{"compound": "SnSc8Sb5", "space_group": "I-4, No. 82", "system": "neutral N_i defect, 28-atom simulation cell", "method": "r2SCAN+rVV10+SOC", "density of states within about 0.4 eV of the Fermi level [states/eV per atom]": 0.805}
{"compound": "Pt3Rh2", "space_group": "I4/mmm, No. 139", "system": "neutral Pt_Rh defect, 45-atom simulation cell", "method": "HSE06 hybrid DFT", "density of states within about 0.4 eV of the Fermi level [states/eV per atom]": 1.159}
{"compound": "NiBaSi", "space_group": "P4/nmm, No. 129", "method": "rMS-RPBEl", "density of states within about 0.2 eV of the Fermi level [states/eV per atom]": 0.673}
{"compound": "Ga5AlAs2Sb4", "space_group": "Pm", "system": "neutral Ga vacancy (site 1 of 5), 24-atom cell", "method": "r2SCAN meta-GGA", "mean outward shift of the defect site's first shell of neighbours [Å]": -0.197, "largest shift of a host atom [Å]": 0.285}
{"compound": "Zn2Mg2BaGe2", "space_group": "R-3m, No. 166", "system": "(11-20) face, thickness t = 6.7 Å", "method": "r2SCAN meta-GGA", "density of states within about 0.2 eV of the Fermi level [states/eV per atom]": 0.166}
{"compound": "ZnAg2F5", "space_group": "Cmcm, No. 63", "system": "(001) face, thickness t = 5.3 Å", "method": "GGA-PBEsol", "surface energy [J/m²]": 0.28}
{"compound": "SnGaIr4U4", "space_group": "P4/m, No. 83", "method": "MS0", "density of states within about 0.4 eV of the Fermi level [states/eV per atom]": 2.056, "spin polarisation near the Fermi level [%]": 27.12, "largest spin moment on one atom [μB]": 0.503}
{"compound": "CsClF2", "space_group": "Pnnm, No. 58", "system": "neutral V_F defect, pure-element reservoirs, 32-atom supercell", "method": "r2SCAN meta-GGA", "formation energy [eV]": 2.22}
{"compound": "Zr2HfCN2", "space_group": "I4/mmm, No. 139", "system": "(110) face, thickness t = 4.6 Å", "method": "MS-B86bl", "density of states within about 0.2 eV of the Fermi level [states/eV per atom]": 0.419}
{"compound": "Pd3NbMg2", "space_group": "P4/mmm, No. 123", "system": "(101) face, thickness t = 5.6 Å", "method": "GGA-PBEsol", "work function [eV]": 3.89}
{"compound": "D88 Ti5Si3", "system": "Cu_Ti defect (15-fold site), on 1 of 20 sublattice sites", "method": "HSE06 hybrid DFT", "remark": "doubtful: it includes the strain energy of another functional's geometry", "substitution energy [eV]": 2.09}
{"compound": "Bi2Sn2KRb", "space_group": "P3m1, No. 156", "system": "Sb_Bi defect (site 2 of 2), on 1 of 8 sublattice sites", "method": "rev-vdW-DF2", "remark": "doubtful: it includes the strain energy of another functional's geometry", "substitution energy [eV]": -0.18}